DFT results

MACE-MPA-0 (machine-learned potential) gives FePt2Ag (space group C2/m) an atomic volume of 15.3 Å^3/atom.
PBE0@PBE gives a (110)-oriented film of InAs (about 9 Å thick) a calculated min. direct gap of 2.068 eV.
MACE-MPA-0 (machine-learned potential) predicts that the (001) surface of Sr2PdO3 (space group Immm) (19.1 Å film) has a surface energy σ of 0.65 J m-2.
PBE+D3(BJ) predicts that GaInAl2As2Sb2 (space group Pmm2) (remark: doubtful: the gap is so narrow that the bands may be inverted) has a harmonic mean of the directional hole effective masses of 0.085 mₑ.